Relaxed structures from a DFT study of In at the Σ9 (114)[1-10] symmetric tilt grain boundary in fcc Cu

They can include metastable forms and reference structures, such as a clean host or a free molecule. Learned potentials proposed many of the starting structures, and made any amorphous part.

A slab (215 Cu and 1 In atoms), relaxed in r2SCAN with the first 32 atoms held:
216
Lattice="10.1135 0 0 5.0567 10.727 0 0 0 35.8" pbc="T T F"
Cu 0.633 1.252 16.306
Cu 3.161 1.252 16.306
Cu 5.69 1.252 16.306
Cu 8.218 1.252 16.306
Cu 4.426 5.955 16.878
Cu 6.954 5.955 16.878
Cu 9.482 5.955 16.878
Cu 12.01 5.955 16.878
Cu 6.954 10.02 17.302
Cu 9.482 10.02 17.302
Cu 12.01 10.02 17.302
Cu 14.539 10.02 17.302
Cu 1.897 2.639 17.849
Cu 4.426 2.639 17.849
Cu 6.954 2.639 17.849
Cu 9.482 2.639 17.849
Cu 5.69 8.003 17.95
Cu 8.218 8.003 17.95
Cu 10.746 8.003 17.95
Cu 13.274 8.003 17.95
Cu 3.161 4.656 18.496
Cu 5.69 4.656 18.496
Cu 8.218 4.656 18.496
Cu 10.746 4.656 18.496
Cu 0.633 0.592 18.92
Cu 3.161 0.592 18.92
Cu 5.69 0.592 18.92
Cu 8.218 0.592 18.92
Cu 4.426 6.616 19.492
Cu 6.954 6.616 19.492
Cu 9.482 6.616 19.492
Cu 12.01 6.616 19.492
Cu 5.681 8.278 6.501
Cu 8.21 8.278 6.501
Cu 10.738 8.278 6.501
Cu 13.266 8.278 6.501
Cu 4.418 6.106 6.951
Cu 6.946 6.106 6.951
Cu 9.474 6.105 6.95
Cu 12.002 6.106 6.951
Cu 6.945 10.294 7.476
Cu 9.474 10.294 7.476
Cu 12.002 10.294 7.476
Cu 14.531 10.294 7.476
Cu 3.152 4.061 7.905
Cu 5.681 4.061 7.905
Cu 8.209 4.061 7.904
Cu 10.737 4.061 7.904
Cu 4.417 8.01 8.542
Cu 6.945 8.01 8.541
Cu 9.473 8.009 8.541
Cu 12.002 8.01 8.541
Cu 3.152 1.515 8.581
Cu 5.681 1.515 8.58
Cu 8.209 1.515 8.58
Cu 10.737 1.515 8.581
Cu 4.415 5.664 9.338
Cu 6.944 5.664 9.338
Cu 9.472 5.664 9.337
Cu 12 5.664 9.338
Cu 5.683 9.898 9.59
Cu 8.211 9.898 9.59
Cu 10.739 9.898 9.59
Cu 13.268 9.898 9.59
Cu 1.888 3.264 9.946
Cu 4.417 3.264 9.947
Cu 6.945 3.264 9.946
Cu 9.473 3.264 9.946
Cu 5.682 7.438 10.586
Cu 8.21 7.437 10.585
Cu 10.738 7.437 10.585
Cu 13.267 7.438 10.586
Cu 1.893 0.964 10.775
Cu 4.421 0.964 10.775
Cu 6.95 0.964 10.775
Cu 9.478 0.965 10.775
Cu 3.154 5.005 11.4
Cu 5.683 5.005 11.4
Cu 8.211 5.005 11.399
Cu 10.739 5.005 11.399
Cu 4.422 9.294 11.661
Cu 6.951 9.294 11.661
Cu 9.479 9.294 11.661
Cu 12.007 9.294 11.661
Cu 3.16 2.7 12.144
Cu 5.688 2.7 12.144
Cu 8.216 2.7 12.144
Cu 10.745 2.7 12.144
Cu 4.422 6.78 12.631
Cu 6.951 6.779 12.632
Cu 9.479 6.779 12.632
Cu 12.007 6.779 12.632
Cu 0.633 0.369 12.876
Cu 3.162 0.369 12.876
Cu 5.69 0.369 12.876
Cu 8.218 0.369 12.876
Cu 4.425 4.417 13.568
Cu 6.954 4.417 13.568
Cu 9.482 4.416 13.568
Cu 12.01 4.416 13.568
Cu 5.69 8.623 13.688
Cu 8.218 8.623 13.688
Cu 10.747 8.623 13.688
Cu 13.275 8.623 13.688
Cu 1.899 2.12 14.314
Cu 4.427 2.12 14.315
Cu 6.956 2.12 14.315
Cu 9.484 2.12 14.314
Cu 3.162 6.211 14.731
Cu 5.69 6.211 14.731
Cu 8.218 6.211 14.731
Cu 10.747 6.211 14.731
Cu 6.956 10.402 14.882
Cu 9.484 10.402 14.883
Cu 12.013 10.402 14.882
Cu 14.541 10.402 14.882
Cu 4.426 8.119 15.766
Cu 6.954 8.119 15.766
Cu 9.482 8.119 15.766
Cu 12.01 8.118 15.766
Cu 3.16 3.864 15.872
Cu 5.689 3.864 15.872
Cu 8.217 3.863 15.872
Cu 10.745 3.863 15.872
Cu 4.424 9.227 19.927
Cu 6.953 9.227 19.926
Cu 9.482 9.227 19.926
Cu 12.009 9.227 19.927
Cu 3.162 2.755 20.032
Cu 5.69 2.755 20.032
Cu 8.218 2.755 20.032
Cu 10.746 2.756 20.032
Cu 3.161 5.04 20.917
Cu 5.692 5.039 20.917
Cu 8.222 5.04 20.917
Cu 10.748 5.04 20.916
Cu 1.897 0.849 21.068
Cu 4.426 0.848 21.067
Cu 6.954 0.848 21.068
Cu 9.483 0.849 21.068
Cu 5.691 7.483 21.483
Cu 8.22 7.483 21.483
Cu 10.748 7.483 21.482
Cu 13.276 7.482 21.483
Cu 1.897 3.26 22.108
Cu 4.425 3.259 22.108
Cu 6.955 3.26 22.109
Cu 9.483 3.26 22.109
Cu 5.69 9.78 22.227
Cu 8.218 9.779 22.228
Cu 10.746 9.779 22.229
Cu 13.274 9.779 22.228
Cu 4.424 5.729 22.923
Cu 6.957 5.729 22.924
Cu 9.485 5.73 22.928
Cu 12.008 5.73 22.928
Cu 3.159 1.419 23.168
Cu 5.687 1.42 23.168
Cu 8.216 1.419 23.168
Cu 10.744 1.42 23.17
Cu 4.424 8.061 23.649
Cu 6.953 8.061 23.649
Cu 9.481 8.061 23.65
Cu 12.008 8.06 23.651
Cu 3.157 3.928 24.137
Cu 5.687 3.927 24.138
Cu 8.217 3.928 24.137
Cu 10.744 3.93 24.141
Cu 6.947 10.37 24.391
Cu 9.475 10.371 24.393
Cu 12.005 10.37 24.393
Cu 14.533 10.369 24.392
Cu 3.155 6.322 25.029
Cu 5.686 6.319 25.017
Cu 8.217 6.321 25.028
Cu 10.742 6.322 25.041
Cu 1.889 2.074 25.22
Cu 4.416 2.075 25.217
Cu 6.948 2.074 25.217
Cu 9.475 2.074 25.22
Cu 5.681 8.623 25.838
Cu 8.205 8.631 25.835
Cu 10.738 8.634 25.836
Cu 13.271 8.632 25.834
Cu 4.415 4.526 26.21
Cu 6.95 4.526 26.21
Cu 9.482 4.527 26.226
Cu 11.997 4.527 26.226
Cu 0.623 0.29 26.454
Cu 3.149 0.298 26.456
Cu 5.679 0.301 26.456
Cu 8.21 0.297 26.455
Cu 4.428 6.873 27.21
Cu 6.934 6.873 27.21
Cu 9.446 6.914 27.213
Cu 12.029 6.915 27.212
Cu 3.146 2.64 27.27
Cu 5.681 2.641 27.262
Cu 8.216 2.639 27.27
Cu 10.738 2.635 27.275
Cu 6.946 9.409 27.882
Cu 9.473 9.423 27.884
Cu 12 9.423 27.884
Cu 14.528 9.409 27.882
Cu 3.204 4.922 28.341
Cu 5.681 4.914 28.327
Cu 8.158 4.921 28.341
Cu 0.625 0.71 28.845
Cu 3.158 0.717 28.846
Cu 5.682 0.724 28.848
Cu 8.206 0.717 28.846
In 10.738 5.191 28.841
Cu 1.905 2.846 29.346
Cu 9.457 2.846 29.346
Cu 4.424 2.888 29.311
Cu 6.939 2.887 29.311

A slab (215 Cu and 1 In atoms), relaxed in r2SCAN with the first 32 atoms held:
216
Lattice="10.1135 0 0 5.0567 10.727 0 0 0 35.8" pbc="T T F"
Cu 0.633 1.252 16.306
Cu 3.161 1.252 16.306
Cu 5.69 1.252 16.306
Cu 8.218 1.252 16.306
Cu 4.426 5.955 16.878
Cu 6.954 5.955 16.878
Cu 9.482 5.955 16.878
Cu 12.01 5.955 16.878
Cu 6.954 10.02 17.302
Cu 9.482 10.02 17.302
Cu 12.01 10.02 17.302
Cu 14.539 10.02 17.302
Cu 1.897 2.639 17.849
Cu 4.426 2.639 17.849
Cu 6.954 2.639 17.849
Cu 9.482 2.639 17.849
Cu 5.69 8.003 17.95
Cu 8.218 8.003 17.95
Cu 10.746 8.003 17.95
Cu 13.274 8.003 17.95
Cu 3.161 4.656 18.496
Cu 5.69 4.656 18.496
Cu 8.218 4.656 18.496
Cu 10.746 4.656 18.496
Cu 0.633 0.592 18.92
Cu 3.161 0.592 18.92
Cu 5.69 0.592 18.92
Cu 8.218 0.592 18.92
Cu 4.426 6.616 19.492
Cu 6.954 6.616 19.492
Cu 9.482 6.616 19.492
Cu 12.01 6.616 19.492
Cu 5.681 8.277 6.501
Cu 8.21 8.277 6.501
Cu 10.738 8.277 6.501
Cu 13.266 8.277 6.5
Cu 4.417 6.105 6.95
Cu 12.003 6.104 6.95
Cu 6.946 6.104 6.95
Cu 9.474 6.104 6.95
Cu 6.945 10.293 7.476
Cu 9.474 10.293 7.476
Cu 12.002 10.293 7.476
Cu 14.53 10.293 7.475
Cu 3.152 4.06 7.904
Cu 5.681 4.06 7.904
Cu 8.209 4.06 7.904
Cu 10.737 4.06 7.904
Cu 4.417 8.009 8.541
Cu 6.945 8.009 8.541
Cu 9.473 8.009 8.541
Cu 12.002 8.009 8.541
Cu 3.152 1.515 8.581
Cu 5.681 1.514 8.58
Cu 8.209 1.514 8.58
Cu 10.737 1.514 8.581
Cu 4.416 5.663 9.337
Cu 6.944 5.663 9.338
Cu 9.472 5.663 9.337
Cu 12.001 5.663 9.337
Cu 5.682 9.897 9.589
Cu 8.211 9.897 9.589
Cu 10.739 9.897 9.59
Cu 13.268 9.897 9.589
Cu 1.888 3.264 9.946
Cu 4.417 3.263 9.946
Cu 6.945 3.264 9.946
Cu 9.473 3.264 9.946
Cu 5.682 7.437 10.586
Cu 8.21 7.437 10.586
Cu 10.738 7.437 10.585
Cu 13.267 7.437 10.585
Cu 1.893 0.964 10.775
Cu 4.421 0.964 10.775
Cu 6.95 0.964 10.775
Cu 9.478 0.964 10.775
Cu 3.155 5.005 11.399
Cu 5.683 5.004 11.399
Cu 8.211 5.004 11.399
Cu 10.739 5.005 11.399
Cu 4.422 9.294 11.661
Cu 6.95 9.293 11.661
Cu 9.479 9.293 11.661
Cu 12.007 9.293 11.661
Cu 3.159 2.7 12.144
Cu 5.688 2.7 12.143
Cu 8.216 2.7 12.144
Cu 10.744 2.7 12.144
Cu 4.423 6.779 12.631
Cu 6.951 6.779 12.632
Cu 9.479 6.779 12.632
Cu 12.008 6.779 12.632
Cu 0.633 0.368 12.876
Cu 3.162 0.368 12.876
Cu 5.69 0.368 12.876
Cu 8.219 0.368 12.876
Cu 4.425 4.416 13.568
Cu 6.953 4.416 13.568
Cu 9.482 4.416 13.568
Cu 12.01 4.416 13.567
Cu 5.69 8.622 13.688
Cu 8.219 8.622 13.688
Cu 10.747 8.622 13.688
Cu 13.275 8.622 13.688
Cu 1.899 2.119 14.314
Cu 4.427 2.119 14.314
Cu 6.955 2.119 14.314
Cu 9.484 2.119 14.314
Cu 3.162 6.21 14.731
Cu 5.69 6.21 14.731
Cu 8.218 6.211 14.731
Cu 10.747 6.211 14.731
Cu 6.956 10.402 14.882
Cu 9.485 10.402 14.882
Cu 12.013 10.402 14.883
Cu 14.542 10.402 14.882
Cu 4.425 8.118 15.766
Cu 6.953 8.118 15.767
Cu 9.482 8.118 15.766
Cu 12.01 8.118 15.766
Cu 3.159 3.863 15.87
Cu 5.688 3.863 15.871
Cu 8.216 3.863 15.871
Cu 10.745 3.863 15.871
Cu 4.424 9.228 19.929
Cu 6.953 9.227 19.925
Cu 9.482 9.228 19.93
Cu 12.01 9.229 19.931
Cu 3.162 2.754 20.032
Cu 5.691 2.756 20.032
Cu 8.217 2.756 20.032
Cu 10.746 2.754 20.032
Cu 3.166 5.037 20.915
Cu 5.694 5.04 20.917
Cu 8.219 5.04 20.916
Cu 10.747 5.037 20.914
Cu 1.897 0.848 21.068
Cu 4.428 0.849 21.069
Cu 6.954 0.849 21.069
Cu 9.48 0.848 21.069
Cu 5.693 7.483 21.483
Cu 8.218 7.483 21.482
Cu 10.747 7.485 21.482
Cu 13.277 7.485 21.483
Cu 1.897 3.256 22.107
Cu 4.43 3.257 22.109
Cu 6.954 3.259 22.112
Cu 9.479 3.257 22.11
Cu 5.689 9.78 22.229
Cu 8.218 9.78 22.228
Cu 10.748 9.782 22.238
Cu 13.272 9.782 22.239
Cu 4.428 5.731 22.922
Cu 6.955 5.732 22.927
Cu 9.481 5.731 22.922
Cu 12.011 5.731 22.914
Cu 3.161 1.416 23.168
Cu 5.69 1.415 23.176
Cu 8.213 1.414 23.176
Cu 10.742 1.416 23.169
Cu 4.427 8.064 23.649
Cu 9.479 8.064 23.649
Cu 6.953 8.066 23.654
Cu 12.01 8.062 23.653
Cu 3.16 3.928 24.128
Cu 5.688 3.931 24.142
Cu 8.214 3.93 24.141
Cu 10.742 3.928 24.128
Cu 6.948 10.372 24.397
Cu 9.474 10.37 24.404
Cu 12.004 10.366 24.424
Cu 14.535 10.369 24.404
Cu 3.157 6.321 25.015
Cu 5.683 6.333 25.027
Cu 8.216 6.332 25.026
Cu 10.743 6.32 25.015
Cu 1.889 2.074 25.214
Cu 4.417 2.08 25.217
Cu 6.946 2.075 25.225
Cu 9.475 2.079 25.217
Cu 5.682 8.634 25.849
Cu 8.208 8.633 25.848
Cu 10.734 8.627 25.84
Cu 13.271 8.628 25.84
Cu 4.416 4.537 26.21
Cu 6.947 4.541 26.211
Cu 9.477 4.536 26.21
Cu 12.003 4.504 26.196
Cu 0.623 0.307 26.461
Cu 3.15 0.307 26.462
Cu 5.678 0.299 26.474
Cu 8.208 0.3 26.475
Cu 12 6.792 27.189
Cu 4.412 6.887 27.225
Cu 6.945 6.891 27.221
Cu 9.476 6.887 27.225
Cu 3.155 2.643 27.266
Cu 5.681 2.649 27.267
Cu 8.207 2.649 27.267
Cu 10.734 2.642 27.266
Cu 4.472 9.435 27.911
Cu 6.943 9.431 27.895
Cu 9.414 9.434 27.911
Cu 3.153 4.922 28.327
Cu 5.68 4.944 28.322
Cu 8.209 4.944 28.322
Cu 10.735 4.922 28.326
In 11.999 9.169 28.357
Cu 0.635 0.755 28.86
Cu 3.141 0.756 28.86
Cu 5.653 0.784 28.888
Cu 8.236 0.784 28.888
Cu 1.888 2.925 29.308
Cu 4.413 2.938 29.308
Cu 6.944 2.941 29.305
Cu 9.475 2.937 29.308

A slab (215 Cu and 1 In atoms), relaxed in r2SCAN with the first 32 atoms held:
216
Lattice="10.1135 0 0 5.0567 10.727 0 0 0 35.8" pbc="T T F"
Cu 0.633 1.252 16.306
Cu 3.161 1.252 16.306
Cu 5.69 1.252 16.306
Cu 8.218 1.252 16.306
Cu 4.426 5.955 16.878
Cu 6.954 5.955 16.878
Cu 9.482 5.955 16.878
Cu 12.01 5.955 16.878
Cu 6.954 10.02 17.302
Cu 9.482 10.02 17.302
Cu 12.01 10.02 17.302
Cu 14.539 10.02 17.302
Cu 1.897 2.639 17.849
Cu 4.426 2.639 17.849
Cu 6.954 2.639 17.849
Cu 9.482 2.639 17.849
Cu 5.69 8.003 17.95
Cu 8.218 8.003 17.95
Cu 10.746 8.003 17.95
Cu 13.274 8.003 17.95
Cu 3.161 4.656 18.496
Cu 5.69 4.656 18.496
Cu 8.218 4.656 18.496
Cu 10.746 4.656 18.496
Cu 0.633 0.592 18.92
Cu 3.161 0.592 18.92
Cu 5.69 0.592 18.92
Cu 8.218 0.592 18.92
Cu 4.426 6.616 19.492
Cu 6.954 6.616 19.492
Cu 9.482 6.616 19.492
Cu 12.01 6.616 19.492
Cu 5.682 8.278 6.497
Cu 8.211 8.277 6.497
Cu 10.739 8.277 6.497
Cu 13.268 8.277 6.497
Cu 4.419 6.104 6.947
Cu 6.947 6.104 6.947
Cu 9.476 6.104 6.947
Cu 12.004 6.104 6.947
Cu 6.946 10.294 7.472
Cu 9.475 10.294 7.472
Cu 12.003 10.294 7.473
Cu 14.531 10.293 7.472
Cu 3.153 4.059 7.901
Cu 5.681 4.059 7.901
Cu 8.21 4.059 7.901
Cu 10.738 4.059 7.901
Cu 4.418 8.008 8.538
Cu 6.946 8.008 8.538
Cu 9.474 8.009 8.538
Cu 12.003 8.008 8.538
Cu 3.153 1.514 8.577
Cu 5.681 1.514 8.576
Cu 8.209 1.514 8.577
Cu 10.738 1.514 8.577
Cu 4.416 5.663 9.335
Cu 6.945 5.663 9.335
Cu 9.473 5.663 9.334
Cu 12.001 5.663 9.334
Cu 5.683 9.896 9.587
Cu 8.212 9.896 9.586
Cu 10.74 9.897 9.587
Cu 13.268 9.896 9.587
Cu 1.889 3.263 9.944
Cu 4.418 3.263 9.944
Cu 6.946 3.263 9.944
Cu 9.475 3.264 9.943
Cu 5.683 7.436 10.584
Cu 8.211 7.437 10.583
Cu 10.74 7.437 10.583
Cu 13.268 7.437 10.583
Cu 1.894 0.963 10.773
Cu 4.422 0.963 10.773
Cu 6.95 0.963 10.773
Cu 9.479 0.964 10.773
Cu 3.155 5.004 11.397
Cu 5.683 5.004 11.398
Cu 8.211 5.005 11.397
Cu 10.74 5.005 11.396
Cu 4.423 9.293 11.659
Cu 6.951 9.293 11.659
Cu 9.479 9.293 11.659
Cu 12.008 9.294 11.659
Cu 3.16 2.7 12.142
Cu 5.689 2.7 12.142
Cu 8.217 2.7 12.142
Cu 10.745 2.7 12.142
Cu 4.423 6.779 12.63
Cu 6.952 6.779 12.63
Cu 9.48 6.779 12.63
Cu 12.008 6.779 12.63
Cu 0.634 0.368 12.874
Cu 3.162 0.368 12.874
Cu 5.691 0.368 12.875
Cu 8.219 0.369 12.875
Cu 4.426 4.416 13.567
Cu 6.954 4.416 13.567
Cu 9.483 4.416 13.566
Cu 12.011 4.416 13.566
Cu 5.691 8.622 13.687
Cu 8.219 8.622 13.687
Cu 10.747 8.622 13.687
Cu 13.276 8.622 13.687
Cu 1.899 2.12 14.313
Cu 4.428 2.12 14.313
Cu 6.956 2.12 14.314
Cu 9.484 2.12 14.313
Cu 3.162 6.211 14.731
Cu 5.69 6.211 14.73
Cu 8.219 6.211 14.73
Cu 10.747 6.211 14.731
Cu 6.956 10.402 14.881
Cu 9.484 10.402 14.882
Cu 12.013 10.402 14.882
Cu 14.542 10.402 14.881
Cu 4.426 8.119 15.765
Cu 6.955 8.118 15.766
Cu 9.483 8.119 15.766
Cu 12.011 8.119 15.765
Cu 3.161 3.863 15.871
Cu 5.689 3.863 15.871
Cu 8.218 3.863 15.871
Cu 10.746 3.863 15.871
Cu 4.424 9.228 19.927
Cu 6.952 9.226 19.926
Cu 9.482 9.228 19.927
Cu 12.01 9.227 19.928
Cu 3.161 2.755 20.033
Cu 5.69 2.755 20.033
Cu 8.218 2.755 20.033
Cu 10.746 2.755 20.033
Cu 3.163 5.04 20.915
Cu 5.691 5.039 20.917
Cu 8.221 5.039 20.915
Cu 10.749 5.04 20.915
Cu 1.897 0.847 21.066
Cu 4.427 0.848 21.068
Cu 6.954 0.848 21.07
Cu 9.481 0.848 21.068
Cu 5.691 7.483 21.482
Cu 8.221 7.483 21.481
Cu 10.749 7.485 21.484
Cu 13.276 7.485 21.485
Cu 1.898 3.261 22.11
Cu 4.425 3.26 22.11
Cu 6.954 3.26 22.11
Cu 9.484 3.26 22.111
Cu 5.689 9.779 22.228
Cu 8.218 9.779 22.227
Cu 10.747 9.781 22.233
Cu 13.273 9.781 22.234
Cu 4.423 5.732 22.922
Cu 6.955 5.731 22.922
Cu 9.486 5.732 22.923
Cu 12.011 5.736 22.923
Cu 3.157 1.419 23.166
Cu 5.687 1.419 23.172
Cu 8.215 1.419 23.172
Cu 10.746 1.419 23.166
Cu 6.954 8.06 23.648
Cu 4.424 8.061 23.654
Cu 9.482 8.061 23.653
Cu 12.009 8.064 23.665
Cu 3.155 3.933 24.138
Cu 5.685 3.934 24.137
Cu 8.217 3.932 24.137
Cu 10.747 3.933 24.138
Cu 6.948 10.363 24.394
Cu 9.471 10.371 24.393
Cu 12.004 10.376 24.406
Cu 14.539 10.371 24.393
Cu 3.152 6.325 25.037
Cu 5.683 6.32 25.02
Cu 8.217 6.319 25.019
Cu 10.748 6.324 25.038
Cu 1.89 2.062 25.219
Cu 4.41 2.08 25.214
Cu 6.946 2.092 25.218
Cu 9.482 2.08 25.213
Cu 5.685 8.617 25.844
Cu 8.209 8.616 25.845
Cu 10.731 8.646 25.84
Cu 13.276 8.648 25.84
Cu 4.412 4.52 26.216
Cu 6.947 4.537 26.213
Cu 9.482 4.519 26.215
Cu 12.004 4.502 26.221
Cu 5.662 0.33 26.449
Cu 8.224 0.331 26.448
Cu 0.625 0.278 26.463
Cu 3.148 0.278 26.463
Cu 4.482 6.848 27.225
Cu 9.408 6.846 27.225
Cu 6.946 6.865 27.224
Cu 3.155 2.605 27.275
Cu 10.735 2.604 27.275
Cu 5.68 2.654 27.271
Cu 8.209 2.654 27.271
In 12.002 7.015 27.739
Cu 6.944 9.39 27.893
Cu 9.486 9.406 27.897
Cu 14.515 9.405 27.897
Cu 12.001 9.587 27.92
Cu 5.691 4.904 28.346
Cu 8.199 4.904 28.346
Cu 3.185 4.82 28.385
Cu 10.706 4.82 28.385
Cu 0.625 0.691 28.86
Cu 3.154 0.691 28.86
Cu 5.669 0.757 28.865
Cu 8.224 0.757 28.863
Cu 1.889 2.832 29.328
Cu 4.419 2.865 29.333
Cu 6.945 2.899 29.323
Cu 9.471 2.865 29.332

A slab (216 Cu and 1 In atoms), relaxed in r2SCAN with the first 32 atoms held:
217
Lattice="10.1135 0 0 5.0567 10.727 0 0 0 35.8" pbc="T T F"
Cu 0.633 1.252 16.306
Cu 3.161 1.252 16.306
Cu 5.69 1.252 16.306
Cu 8.218 1.252 16.306
Cu 4.426 5.955 16.878
Cu 6.954 5.955 16.878
Cu 9.482 5.955 16.878
Cu 12.01 5.955 16.878
Cu 6.954 10.02 17.302
Cu 9.482 10.02 17.302
Cu 12.01 10.02 17.302
Cu 14.539 10.02 17.302
Cu 1.897 2.639 17.849
Cu 4.426 2.639 17.849
Cu 6.954 2.639 17.849
Cu 9.482 2.639 17.849
Cu 5.69 8.003 17.95
Cu 8.218 8.003 17.95
Cu 10.746 8.003 17.95
Cu 13.274 8.003 17.95
Cu 3.161 4.656 18.496
Cu 5.69 4.656 18.496
Cu 8.218 4.656 18.496
Cu 10.746 4.656 18.496
Cu 0.633 0.592 18.92
Cu 3.161 0.592 18.92
Cu 5.69 0.592 18.92
Cu 8.218 0.592 18.92
Cu 4.426 6.616 19.492
Cu 6.954 6.616 19.492
Cu 9.482 6.616 19.492
Cu 12.01 6.616 19.492
In 1.887 2.136 6.403
Cu 5.682 8.28 6.486
Cu 8.21 8.281 6.486
Cu 10.739 8.279 6.491
Cu 13.266 8.279 6.491
Cu 4.422 6.109 6.935
Cu 6.946 6.107 6.938
Cu 9.47 6.11 6.936
Cu 12.002 6.101 6.929
Cu 6.945 10.32 7.425
Cu 9.472 10.3 7.457
Cu 12.002 10.289 7.472
Cu 14.532 10.299 7.457
Cu 3.157 4.06 7.858
Cu 5.68 4.062 7.899
Cu 8.209 4.063 7.899
Cu 10.732 4.059 7.858
Cu 4.417 8.01 8.527
Cu 6.946 8.016 8.525
Cu 9.473 8.011 8.528
Cu 12.002 8.003 8.529
Cu 3.202 1.487 8.641
Cu 5.694 1.517 8.584
Cu 8.196 1.517 8.583
Cu 10.688 1.486 8.64
Cu 4.408 5.664 9.325
Cu 6.943 5.666 9.327
Cu 9.48 5.664 9.325
Cu 12 5.662 9.33
Cu 5.687 9.882 9.59
Cu 8.207 9.882 9.59
Cu 10.736 9.898 9.583
Cu 13.271 9.898 9.582
Cu 4.416 3.272 9.946
Cu 6.946 3.268 9.946
Cu 9.475 3.272 9.945
Cu 1.889 3.27 9.96
Cu 5.683 7.436 10.575
Cu 8.21 7.437 10.575
Cu 10.738 7.441 10.577
Cu 13.268 7.441 10.578
Cu 1.894 0.958 10.774
Cu 4.43 0.959 10.792
Cu 6.95 0.965 10.778
Cu 9.47 0.959 10.793
Cu 3.156 5.008 11.394
Cu 5.683 5.009 11.392
Cu 8.211 5.009 11.392
Cu 10.739 5.008 11.394
Cu 4.423 9.292 11.663
Cu 6.951 9.289 11.668
Cu 9.479 9.293 11.663
Cu 12.008 9.294 11.657
Cu 3.161 2.701 12.148
Cu 5.689 2.704 12.142
Cu 8.217 2.704 12.143
Cu 10.744 2.701 12.148
Cu 4.423 6.782 12.626
Cu 6.952 6.781 12.625
Cu 9.48 6.782 12.627
Cu 12.008 6.783 12.626
Cu 0.635 0.368 12.876
Cu 3.161 0.368 12.876
Cu 5.695 0.369 12.882
Cu 8.215 0.369 12.882
Cu 4.426 4.419 13.565
Cu 6.954 4.419 13.565
Cu 9.482 4.419 13.566
Cu 12.01 4.418 13.562
Cu 5.69 8.62 13.692
Cu 8.219 8.62 13.692
Cu 10.747 8.624 13.689
Cu 13.275 8.624 13.688
Cu 1.899 2.122 14.318
Cu 4.428 2.122 14.315
Cu 6.955 2.123 14.313
Cu 9.483 2.122 14.316
Cu 3.162 6.211 14.729
Cu 5.69 6.212 14.73
Cu 8.218 6.212 14.73
Cu 10.747 6.212 14.729
Cu 6.956 10.402 14.881
Cu 9.483 10.403 14.88
Cu 12.013 10.4 14.888
Cu 14.542 10.403 14.881
Cu 4.425 8.118 15.767
Cu 6.954 8.118 15.769
Cu 9.484 8.118 15.767
Cu 12.011 8.117 15.765
Cu 3.161 3.865 15.87
Cu 5.689 3.864 15.871
Cu 8.217 3.864 15.871
Cu 10.746 3.864 15.869
Cu 4.424 9.227 19.925
Cu 6.952 9.227 19.926
Cu 9.48 9.227 19.926
Cu 12.009 9.226 19.929
Cu 3.16 2.755 20.032
Cu 5.688 2.755 20.032
Cu 8.218 2.755 20.032
Cu 10.746 2.754 20.032
Cu 3.163 5.038 20.915
Cu 5.691 5.038 20.915
Cu 8.219 5.039 20.915
Cu 10.748 5.038 20.915
Cu 1.896 0.848 21.068
Cu 4.425 0.847 21.067
Cu 6.953 0.847 21.068
Cu 9.481 0.847 21.067
Cu 5.691 7.483 21.484
Cu 8.219 7.483 21.484
Cu 10.747 7.483 21.484
Cu 13.277 7.483 21.483
Cu 1.897 3.259 22.109
Cu 4.425 3.259 22.11
Cu 6.953 3.259 22.108
Cu 9.482 3.259 22.11
Cu 5.688 9.779 22.229
Cu 8.216 9.779 22.229
Cu 10.744 9.78 22.231
Cu 13.274 9.779 22.231
Cu 4.425 5.731 22.922
Cu 6.953 5.731 22.922
Cu 9.482 5.731 22.922
Cu 12.01 5.731 22.922
Cu 3.158 1.416 23.167
Cu 5.686 1.416 23.168
Cu 8.214 1.416 23.167
Cu 10.742 1.415 23.166
Cu 4.423 8.063 23.654
Cu 6.951 8.063 23.654
Cu 9.479 8.063 23.654
Cu 12.008 8.063 23.653
Cu 3.157 3.93 24.137
Cu 5.685 3.93 24.136
Cu 8.213 3.929 24.135
Cu 10.742 3.93 24.137
Cu 6.945 10.368 24.398
Cu 9.473 10.368 24.399
Cu 12.002 10.368 24.398
Cu 14.531 10.368 24.398
Cu 3.156 6.327 25.022
Cu 5.684 6.327 25.023
Cu 8.213 6.327 25.023
Cu 10.741 6.327 25.022
Cu 1.888 2.074 25.212
Cu 4.416 2.074 25.213
Cu 6.945 2.073 25.213
Cu 9.473 2.074 25.212
Cu 5.679 8.627 25.852
Cu 8.208 8.627 25.852
Cu 10.736 8.627 25.852
Cu 13.265 8.627 25.851
Cu 4.417 4.533 26.208
Cu 6.945 4.532 26.207
Cu 9.474 4.533 26.207
Cu 12.002 4.533 26.209
Cu 0.622 0.3 26.46
Cu 3.15 0.3 26.46
Cu 5.678 0.3 26.46
Cu 8.207 0.3 26.459
Cu 4.415 6.878 27.217
Cu 6.943 6.878 27.217
Cu 9.472 6.878 27.217
Cu 12 6.878 27.217
Cu 3.151 2.646 27.257
Cu 5.679 2.645 27.257
Cu 8.208 2.645 27.257
Cu 10.736 2.645 27.257
Cu 6.944 9.424 27.893
Cu 9.472 9.424 27.893
Cu 12 9.424 27.893
Cu 14.528 9.424 27.893
Cu 3.152 4.93 28.322
Cu 5.68 4.93 28.322
Cu 8.208 4.93 28.321
Cu 10.736 4.93 28.322
Cu 0.623 0.741 28.847
Cu 3.152 0.741 28.847
Cu 5.68 0.741 28.847
Cu 8.208 0.741 28.847
Cu 1.887 2.914 29.297
Cu 4.416 2.914 29.297
Cu 6.944 2.913 29.297
Cu 9.472 2.914 29.297
